First-principles data

crystal	space group	method	remark	LaY5N6–LaLu5N6 mixing energy (C2/m endmembers as reference) [meV atom⁻¹]
monoclinic LaYLu4N6	C2	HSE06	doubtful: it includes the strain energy of another functional's geometry	2.298